Computed values

InN2Ta (No. 61) by r2SCAN meta-GGA → computed band gap 1.06 eV
AlAs2LiSe2Sr3 (No. 10) by an optimally tuned hybrid with spin-orbit coupling → computed band gap 1.92 eV
Cs2TeBrClF4 (P-1) by r2SCAN meta-GGA → computed band gap 4.04 eV
FLi (No. 62) by HSE06 hybrid DFT → computed band gap 9.87 eV; vs expt.: FLi (Fm-3m): band gap 13.7 eV (single crystal, direct)
Ba6Bi3RbSrTe3 (No. 146) by HSE06 hybrid DFT → computed band gap 1.66 eV
Na2S12Zn11 (No. 164) by HSE06 hybrid DFT → computed band gap 3.17 eV
Al4Ge3O12 (No. 18) by HSE06 hybrid DFT → computed band gap 5.28 eV
Al2LuS2Te2 (No. 166) by HSE06+D3 → computed band gap 2.20 eV
AlCdLiMgO4 (No. 7) by HSE06 hybrid DFT → computed band gap 4.09 eV
NaNO3 (R-3) by HSE06 hybrid DFT → computed band gap 4.54 eV
BaSr3(O2)4 (Cmmm) by HSE06 hybrid DFT → computed band gap 4.33 eV
VS (Pmmn) by HSE06 hybrid DFT → computed band gap 2.19 eV